Computed values

Compound & System & Theory & Remark & Result \\
\hline
aqueous-phase scission of the silicon–oxygen bond in Si(OH)$_{2}$F-OSiH$_{3}$ (a molecular model for SiO$_{2}$) by H$_{3}$PO$_{4}$ & 1 extra explicit H2O, etchant concentration 1 mol/L, stepwise via adduct & LC-ωPBE-D3(BJ)/SMD//B3LYP-D4 & this method missed its lab check; in ωB97M-V/SMD it lies below a neighboring minimum, so is no barrier from that side & Gibbs free energy of TS3 (Si-O bond cleavage) relative to the separated reactants at 25 °C 53.6 kJ/mol \\
the aqueous cleavage of the Si-N bond of Si(NHSiH3)2(NH2)-NHSiH3 (a cluster model of silicon nitride) by acid hydrolysis with H3O⁺ & 3 further explicit waters, etchant at 1 mol/L, associative path & PBE0-D3(BJ)/SMD//B3LYP-D4 & this method missed its lab check; in ωB97M-V/SMD it lies below a neighboring minimum, so is no barrier from that side & Gibbs energy ΔG of transition state 3 (involving 2 hydrogen transfers) at 25 °C referenced to the reactants at infinite separation 9.5 kJ/mol \\